DFT results

When the reaction Si3H8* → SiH3SiHSiH3* + H* on Si-terminated PtSi(011) (axes b < a < c) precovered with 5.1 F per nm² (1.58 nm² cell) is calculated with RPBE//rev-vdW-DF2 (remark: any barrier to entering the layer is left out), the transition-state energy relative to the gas-phase reactant is 1.17 eV. When Ge migration by the vacancy mechanism in MoP in P-6m2 (on P's site, paired with a vacancy of P, rich limits set by the pure elements or spontaneous vacancies, ignoring other compounds) is calculated with optB86b-vdW on r²SCAN geometries (remark: the same calculation in r2SCAN missed its lab check; diffusion in real samples may be far faster), the activation energy of diffusion with equilibrium vacancies, Mo-rich is 3.64 eV and the activation energy of diffusion with equilibrium vacancies, P-rich is 5.01 eV. When the gas-phase oxidative addition Rh(hfac)(CO) + HCl → RhH(hfac)Cl(CO), hfac = 1,1,1,5,5,5-hexafluoropentane-2,4-dionate (hfac: hexafluoroacetylacetonate) is calculated with PW6B95-D3(BJ)//ωB97X-D3(BJ) (remark: the same calculation in ωB97M-V missed its lab check on activation energies), the singlet TS enthalpy at 298 K with respect to the isolated reactants (step 2 of 2) is -71.2 kJ mol⁻¹. When an O atom (bonded to 1 Ga and 2 Zn; 1.56 Å from the defect) at interstitial H (charge +1; as a hydroxyl; nearest metals Zn at 2.3 Å, Zn at 2.5 Å, Ga at 2.6 Å, Zn at 2.8 Å and Zn at 2.9 Å) in amorphous Ga-Zn-O with Ga:Zn = 1:2 is calculated with r²SCAN (remark: such values missed their lab check; a learned potential made the glass), the NQCC C_Q for ¹⁷O is 3.33 MHz and the EFG asymmetry parameter η is 0.41. When palladium in place of an tantalum atom in amorphous Cu₅₀Ta₅₀ (averaged over sites) is calculated with PBEsol on r²SCAN geometries (remark: not checked against measurements; a learned potential made the glass; only 2 sites gave a value; sites were chosen for an easy hop of the host's atom), the defect-pair binding energy with a neighbouring V_Ta (positive: attractive, negative: repulsive) is -0.16 eV and the migration barrier into a neighboring Ta vacancy is 0.63 eV. We ran r²SCAN on HSE06 geometries on the Ge(Al)-Ge(Al) associate in AlN (aluminum nitride) (charge -1, spin 1/2, about Cs symmetry, nucleus: Ge with 3 N at 2.02 to 2.04 Å, part of the defect, 2.81 Å from the atom with the most spin) (remark: this charge is never the stable one) and found that its ⁷³Ge quadrupolar coupling constant is 43.7 MHz and its net spin within the atom's Voronoi cell is 0.090 electrons. We ran rev-vdW-DF2 on the band of the twist of CH2 bonded to two C (mixed with the bend of CH bonded to two C and Ru; wag of CH2 bonded to C and Ir; the lower in wavenumber of 2 such; one mode per cell) at the reacting site after the step Ru(EtCp)2 → C14H17Ru* + H* (Ru(EtCp)2 dissociates at a C-H bond of an ethyl's CH3) on uncovered (111) face of iridium (1.0 nm² per periodic cell) (remark: such values missed their lab check in r2SCAN+rVV10; the product may have lower forms) and found that its harmonic vibrational wavenumber ν̃ is 1056 cm-1. When the abstraction Nb(CH₃O)₅(g) + O(g) → Nb(CH₃O)₄(HCHO)(g) + OH(g) is calculated with ωB97X-D3(BJ), the ΔS‡(298 K, 1 bar) from separated reactants on the triplet surface is -144.1 J/(mol K) and the zero-point vibrational energy (ZPVE) contribution to the enthalpy of activation from the isolated reactants on the triplet surface is -7.5 kJ mol⁻¹. When interstitial H in the near-interface region of a pseudomorphic Al₀.₂₅Ga₀.₇₅N/GaN(0001) heterostructure (5.3 Å into the GaN from interface 1, the Ga face, (0001), of GaN against Al0.25Ga0.75N, bonded to 1 N at charge +1, bonded to 3 Ga at charge -1, Fermi level at the VBM of GaN, against H2 molecules) is calculated with HISS (remark: one site in one model; its depth differs with its charge; not checked against measurements), the formation energy, charge state +1 is -1.16 eV. We ran ωB97M-V/SMD//B3LYP-D4 on the oxidation of Ge(SiH₃)(OH)F–SiH₃ (SiGe model cluster) at the Ge–Si bond by CH3COOOH(aq) (multistep oxidation in 1 M etchant with 3 extra explicit solvent waters) (remark: this method missed its lab check) and found that its reactant complex (RC) electronic energy relative to infinitely separated reactants is -42.4 kJ mol⁻¹, its ΔE_elec of TS1 (Si–O formation, 3 H transfers) vs. separated reactants is 14.2 kJ mol⁻¹, its ΔE_INT with the bond unbroken vs. separated reactants is -8.9 kJ mol⁻¹, its electronic energy of the second transition state relative to the separated reactants (Ge-O forms, Ge-Si breaks, O-O breaks and 2 H transfers) is 7.2 kJ/mol and its product complex (PC) electronic energy relative to infinitely separated reactants is -513.6 kJ mol⁻¹. When the gas-phase DEA channel TeH(NiPr₂) + e⁻ → TeH⁻ + NiPr₂ is calculated with r²SCAN-D4//ωB97X-D3(BJ) (remark: not checked against measurements), the 0 K thermochemical limit for the reaction is -0.62 eV. When ZB AlN containing 8.33% boron and 8.33% gadolinium (cation basis) (relaxed lattice parameters and positions (zero stress), one Al₄₀B₄Gd₄N₄₈ SQS, no configurational averaging) is calculated with r²SCAN (remark: not checked against measurements), the unit-cell edge length a is 4.396 angstrom. We ran BEEF-vdW on rev-vdW-DF2 geometries on an ordered monolayer of the phosphonic acid C6H7O3P (R-PO(OH)2 → RPO3H* + H*, R = phenyl, H* on a surface anion) on clean (10-10) facet of GaN (areal density 3.04 nm⁻², 1-molecule supercell) (remark: not checked against measurements; protons moved, so the layer isn't quite the equation's product) and found that its SAM formation energy per molecule vs the unfunctionalized surface and gas-phase precursor (negative if exothermic) is -5.05 eV. We ran transition-state theory on r²SCAN+rVV10 on a Ni monomer at a close-packed step on Au(100) (remark: this method missed its lab check on barriers) and found that its Γ_hop per path on the terrace at 25 °C is 0.0014 s⁻¹, its Γ_hop per path on the terrace at 100 °C is 1.8 s⁻¹, its Γ_hop per path on the terrace at 250 °C is 6500 s⁻¹ and its Γ_hop per path on the terrace at 400 °C is 610000 s⁻¹. We ran r²SCAN on Pt on Ni's site in amorphous Ni50Ta50 (mean over sites) (remark: not checked against measurements; a learned potential made the glass; only 2 sites gave a value) and found that its E_sub (vs. bulk Pt and bulk Ni) is -0.65 eV. We ran PW6B95-D3(BJ)//ωB97X-D3(BJ) on the exchange reaction SiHCl₃(g) + Ga(CH₃)₃(g) → SiCl₃CH₃(g) + GaH(CH₃)₂(g) (remark: not checked against measurements) and found that its enthalpy of reaction at 298 K is -29.6 kJ mol⁻¹. When an O atom (bonded to 2 In and 1 Zn at 1.92 to 2.14 Å) in amorphous In-Zn-O with In:Zn = 1:5 (melt-quench model no. 6, without defects) is calculated with LAK on r²SCAN geometries (remark: such values missed their lab check; a learned potential made the glass; the sign means little, as η is near 1), the NQCC C_Q for ¹⁷O is 3.20 MHz. We ran LAK on r²SCAN geometries on an O atom (bonded to 2 In and 1 Ga; 3.85 Å from the defect) at an O vacancy (charge 0; the missing O was bonded to 3 Ga; nearest metals Ga at 1.5 Å, Ga at 1.5 Å, Ga at 2.4 Å, Ga at 3.0 Å and Ga at 3.0 Å) in amorphous In-Ga-O with In:Ga = 1:2 (remark: such values missed their lab check; a learned potential made the glass) and found that its NQCC C_Q for ¹⁷O is 2.88 MHz. When a complex of one oxygen vacancy and 2 hydrogen atoms near the interface of HfO₂ on Ge(001) (0.4 Å inside the amorphous HfO₂ layer from interface 1, the top (001) Ge face) is calculated with r²SCAN (remark: one site in one model; the passivant doesn't stay bonded at the defect; not checked against measurements), the reaction energy ΔE for passivation with a reservoir of H₂ molecules (Fermi level in the middle of the germanium band gap, negative when exothermic) is -1.35 eV. We ran DD-PBE0 on HSE06 geometries on the Zr(La)-N(O) associate in A-La₂O₃ (charge +1, spin 1/2, on the O site with 6 La at a mean 2.73 Å, about C1 symmetry, nucleus: Zr with 5 O at 2.05 to 2.22 Å and 1 N at 2.34 Å, part of the defect, 2.34 Å from the atom with the most spin) (remark: this charge is never the stable one; the isotropic part is numerically unsure by about 3 MHz; the isotropic part lacks core polarization) and found that its isotropic component of the ⁹¹Zr hyperfine tensor is 8.42 MHz. We ran PBEsol on rescaled r²SCAN geometries on the Nᵢ defect in intermetallic Ni₃Al in Pm-3m (p(N₂) = 1 bar, compound formation neglected) (remark: not checked against measurements; run without spin, though r2SCAN would give the crystal moments) and found that its log10 of the equilibrium concentration of dissolved N in atoms per host atom at 800 °C is -2.3. When an O atom (bonded to 3 Ga; 3.76 Å from the defect) at interstitial H (charge -1; as a hydroxyl; nearest metals In at 2.7 Å, In at 2.9 Å, Ga at 3.1 Å, Ga at 3.2 Å and In at 3.2 Å) in amorphous phase of In-Ga-Zn-O with 1:2:1 cation stoichiometry is calculated with r²SCAN (remark: such values missed their lab check; a learned potential made the glass; metals trap two of the electrons, and in HSE06 such forms are almost never as stable as charge +1; includes a lasting rearrangement of the glass), the NQCC C_Q for ¹⁷O is 4.91 MHz and the EFG asymmetry parameter η is 0.65. When a single tungsten adatom on the (100) surface of copper with quarter-monolayer nitrogen coverage is calculated with r²SCAN+rVV10 (remark: this method missed its lab check on metal adatoms; the added element's arrangement is assumed; one such structure, met by chance), the adsorption energy from the isolated gas-phase atom, surface-incorporated or rearranged configuration is -6.816 eV. We ran PBEsol ΔSCF on r²SCAN+rVV10 geometries on a surface O atom (bonded to 2 Cu, and to Si of the adsorbate; 0.3 Å above the adsorbate-free surface's top heavy atom) beside reacted SiH4 (split into SiH3 (on Cu and O) and H (on Cu)) on bare (111) face of Cu₂O (areal coverage of 0.81 per square nanometer) (remark: its lab check passed, but had no case like this; another termination may be more stable; the surface is metastable, as it has a lower form; includes a rearrangement of the slab; other products may be lower) and found that its E_B(O 1s) (adsorbate-free surface E_vac = 0, calibrated to one experimental line) is 536.35 eV and its ΔE_B(O 1s) relative to the substrate line is 0.34 eV.